| crystal | symmetry | functional | magnetic moment per atom [Bohr magnetons per atom] |
|---|---|---|---|
| tetragonal Cd2IP | #112 | r2SCAN | 0.00 |
| trigonal MoO8PoS | #156 | r2SCAN | 0.00 |